| Compound | Case | Method | Remark | Monolayer formation energy per molecule from the uncoated substrate and the vapor (negative values favorable) [eV] | Bare-substrate work function [eV] |
|---|---|---|---|---|---|
| (111) face of bare silver | ordered monolayer of the phosphonic acid C12H24F3O3P (R-PO(OH)2 → RPO3H* + ½ H2, R = 12,12,12-trifluorododecyl), 3.47 molecules per nm², 1 per cell | BEEF-vdW on rev-vdW-DF2 geometries | not checked against measurements | -1.63 | 4.68 |
| unfunctionalized TiN(100) | ordered monolayer of the phosphonic acid C11H26NO3P (R-PO(OH)2 → RPO3H* + ½ H2, R = 11-aminoundecyl), 3.74 molecules per nm², 1 per cell | r2SCAN+rVV10 on rev-vdW-DF2 geometries | not checked against measurements | -4.37 | 2.80 |